crystal, system, functional, remark, net Bader charge of the sulfur atom under attack [e], leaving S Bader charge [e], Bader charge on the O atom of the molecule [e], Bader charge on the transferred H atom [e]
amorphous GeS2, "reaction S-S + CH3OH → S-OCH3 + H-S of one molecule with one S-S bond, at one 2.06 Å bond picked for a low transition state, with the attacked S bonded to 1 S and 1 Ge, and the leaving S to 1 S and 1 Ge at an angle of 93° to the bond, in the product", r²SCAN+rVV10, a learned potential made the glass, 0.23, -0.33, -1.08, 0.02